SrMoW5S8 (P1, No. 1) was studied in MACE-MPA-0 (machine-learned potential), where its energy relative to the composition-weighted average of SrMo6S8 and SrW6S8 in their R-3 forms equals -7.752 meV per atom.